First-principles data

At the DFT-HSE06 level, the tungsten–yttrium complex (W(Hf)–Y(Hf)) in ordered Hf0.5Zr0.5O2 [Pc, No. 7] (polar orthorhombic phase, Hf and Zr in alternate (001) planes, charge -1, spin 1, about C1 symmetry, nucleus: O with 1 W at 2.10 Å, 2 Zr at 2.17 to 2.25 Å and 1 Hf at 2.23 Å, 2.1 Å from the atom with the most spin) shows a smallest-magnitude principal value of the ¹⁷O hyperfine tensor of 0.71 MHz, an intermediate-magnitude principal value of the ¹⁷O hyperfine tensor of -1.95 MHz, a ¹⁷O principal hyperfine coupling constant (largest in magnitude) of 5.30 MHz and a core contribution to the ¹⁷O Fermi contact term of 1.32 MHz.

At the DFT-HSE06 level, the carbon–yttrium complex (C(O)–Y(Hf)) in m-hafnia (charge +2, spin 1/2, on the O site with 3 Hf at a mean 2.08 Å, about C1 symmetry, nucleus: O with 4 Hf at 2.12 to 2.28 Å, 2.56 Å from the atom with the most spin) shows a smallest-magnitude principal value of the ¹⁷O hyperfine tensor of -6.44 MHz, an intermediate-magnitude principal value of the ¹⁷O hyperfine tensor of -6.61 MHz, a ¹⁷O principal hyperfine coupling constant (largest in magnitude) of -14.6 MHz and a core contribution to the ¹⁷O Fermi contact term of 1.65 MHz.

At the DFT-HSE06 level, N on O's site next to N on O's site in MgO [Fm-3m] (charge +2, spin 1, about D2h symmetry, nucleus: O with 6 Mg at 1.91 to 2.17 Å, 3.17 Å from the atom with the most spin, mean of 4 alike) shows a smallest-magnitude principal value of the ¹⁷O hyperfine tensor of -0.38 MHz, an intermediate-magnitude principal value of the ¹⁷O hyperfine tensor of -0.46 MHz, a ¹⁷O principal hyperfine coupling constant (largest in magnitude) of -2.83 MHz and a core contribution to the ¹⁷O Fermi contact term of 0.51 MHz.

At the DFT-HSE06 level, the silicon–yttrium complex (Si(Zr)–Y(Zr)) in baddeleyite (zirconium dioxide) (charge 0, spin 1/2, about C1 symmetry, nucleus: O with 3 Zr at 2.12 to 2.27 Å and 1 O at 2.18 Å, with the most spin) (remark: a lower, rearranged state exists) shows a smallest-magnitude principal value of the ¹⁷O hyperfine tensor of 59.7 MHz, an intermediate-magnitude principal value of the ¹⁷O hyperfine tensor of 60.1 MHz, a ¹⁷O principal hyperfine coupling constant (largest in magnitude) of -235 MHz and a core contribution to the ¹⁷O Fermi contact term of 85.1 MHz.